formula  symmetry  system  method  remark  result
Nb2W2SSe7  Pm  As substituting for Se (site 7 of 7), 1 in 14  PBE+D3(BJ)  -  cell parameter a 5.743 Å; cell parameter along the b axis 3.318 Å; cell length c 12.63 Å; avg. dopant–NN distance (3 neighbors) 2.608 Å; per-atom volume change ΔV/V0 -0.651 %
(11-20) Li2RbH3 surface  P-3m1, #164  5.0 Å thick layer  PBE  doubtful: the cells may differ in a second way, such as a distortion that only some of them made, so their differences needn't come from the stated change  slab thickness between the outermost nuclei 5.530 Å; minimum atomic pair distance r_min 1.774 Å
NbTaCP  P-6m2, #187  -  PBEsol  -  bulk modulus B0 189 GPa
D024 Pd3Hf  P63/mmc, #194  V_Hf^× (site 1 of 2), 32-atom supercell  PBEsol  -  D(E) averaged from about 0.4 eV below to about 0.4 eV above EF 0.481 states/eV per atom